| Formula | Symmetry | System | Functional | Remark | Result |
|---|---|---|---|---|---|
| InAl7N8 | Cm | B on In's site, an ordered alloy | r2SCAN | - | nearest-neighbour distance d<sub>NN</sub> of B (neighbour: N), charge +1 1.64 Å; off-center displacement of B (charge state +1) 0.09 Å; nearest-neighbour distance d<sub>NN</sub> of B (neighbour: N), charge 0 1.67 Å; off-center displacement of B (charge state 0) 0.04 Å |
| amorphous In-Ga-Zn oxide (In:Ga:Zn = 2:1:1) | - | Zn atom (bonded to 4 O at 1.88 to 2.06 Å) (the higher in coupling of 2 such), defect-free, quenched sample 3 | r2SCAN | such values missed their lab check; a learned potential made the glass; the sign means little, as η is near 1 | QCC C_Q for Zn-67 20.9 MHz; quadrupole asymmetry parameter η 0.92 |
| amorphous oxide with a metal composition of In:Ga:Zn = 3:1:2 | - | O atom (bonded to 2 In and 1 Ga; 2.77 Å from the defect) at an O vacancy holding one H (charge -1; as H on metal; the missing O was bonded to 3 In; nearest metals In at 1.5 Å, In at 2.2 Å, Ga at 2.5 Å, In at 2.7 Å and In at 3.5 Å) | r2SCAN | such values missed their lab check; a learned potential made the glass; it may ionize in a larger cell; metals trap two of the electrons, and in HSE06 such forms are almost never as stable as charge +1; includes a lasting rearrangement of the glass | ¹⁷O QCC (C_Q) 4.99 MHz; quadrupole asymmetry parameter η 0.28 |
| the reaction Ni(tmeda)(C2H5)Cl* → Ni(tmeda)Cl* + C2H5* on Al/Ni-terminated NiAl(110) | - | tmeda: tetramethylethylenediamine | optB88-vdW//rev-vdW-DF2 | the same calculation in rev-vdW-DF2 missed its lab check | activation energy from the adsorbed reactant 1.01 eV |
| amorphous oxide with a metal composition of In:Ga:Zn = 5:1:3 | - | In atom (bonded to 6 O; 3.48 Å from the defect) at an O vacancy holding one H (charge -1; as H on metal; the missing O was bonded to 1 Ga and 2 Zn; nearest metals In at 1.6 Å, In at 1.8 Å, Zn at 1.9 Å, Zn at 3.5 Å and In at 3.6 Å) | LAK on r2SCAN geometries | such values missed their lab check, which had only other elements; a learned potential made the glass; it may ionize in a larger cell; metals trap two of the electrons, and in HSE06 such forms are almost never as stable as charge +1 | ¹¹⁵In NMR quadrupolar coupling parameter C_Q 259 MHz |
| CaF2 | Fm-3m | interstitial Ti | HSE06 | a lower state may be missing; the guest may have taken a host atom's site; less sure for a partly filled d or f shell; the host's gap may be too narrow; this method missed its lab check | (4+/3+) level relative to the valence band maximum 2.87 eV; (4+/3+) level's depth below the conduction band minimum 6.58 eV; (3+/2+) level relative to the valence band maximum 3.93 eV; (3+/2+) level's depth below the conduction band minimum 5.51 eV |
| N(CH<sub>3</sub>)<sub>2</sub> adlayer on the Al-terminated Al<sub>3</sub>Ta(110) surface | - | periodic surface cell of 1.4 square nanometres | RPBE//rev-vdW-DF2 | not checked against measurements; a forced packing, past saturation | mean energy of formation per adspecies at a surface density of 6.5 nm⁻², relative to CH<sub>4</sub>(g), NH<sub>3</sub>(g) and H<sub>2</sub>(g) 3.10 eV |
| C<sub>2</sub>H<sub>2</sub>(ads) on Rh(111) | - | - | rev-vdW-DF2 | - | adsorption zero-point energy difference, adsorbed minus free state 0.07 eV; q<sub>Bader</sub>(ads) -0.29 e; Δφ on adsorption at 1.01 nm² per adsorbate -0.37 eV; highest adsorbate normal-mode frequency (harmonic approximation) 3025 cm⁻¹ |